DFT results

r2SCAN+rVV10 run on triclinic C18H20N2Se2 (P-1, #2) finished: me* at 12° from b = 1.8 m0, conduction-band effective mass 31° off the bc-plane normal = 2.3 m0, electron effective mass along a direction 10° from [1−11] = 10 m0
r2SCAN+U shifted to the HSE06 gap run on monoclinic CaLaTi2O6 (Pc, #7) finished: refractive index in the long-wavelength limit = 2.66, high-frequency relative permittivity = 7.09, n at 589 nm = 1.16, long-wavelength birefringence = 0.236, Δn at 589 nm = 0.887, direct optical absorption onset E_onset at 1 μm⁻¹ = 1.31 eV